{"formula": "Ga on Al's site near the interface of amorphous Al2O3 on amorphous InGaZnO4", "case": "1.8 Å into the amorphous Al2O3 from interface 1, at a site bonded to 4 O", "xc": "HISS", "remark": "one site in one model; shallow levels aren't counted", "most stable charge state over the full EF range of the a-InGaZnO4 bandgap [e]": 0.00}
{"formula": "an O vacancy near the interface of amorphous HfO2 on amorphous InGaZnO4", "case": "0.8 Å into the amorphous HfO2 from interface 1, at a site bonded to 1 Ga + 2 Hf + 1 Zn", "xc": "DFT (r2SCAN)", "remark": "one site in one model; shallow levels aren't counted; a nearby site is lower; a lower state of another sort isn't counted; includes a wider rearrangement of the stack; a lower structure may be missing", "most stable charge state over the full EF range of the a-InGaZnO4 bandgap [e]": 2}
{"formula": "O vacancy with added Cl near the amorphous SiO2/amorphous InGaZnO4 interface (model 2)", "case": "1.3 Å from interface 2 on the amorphous InGaZnO4 side", "xc": "HISS", "remark": "one site in one model; shallow levels aren't counted", "most stable charge state over the full EF range of the a-InGaZnO4 bandgap [e]": 1}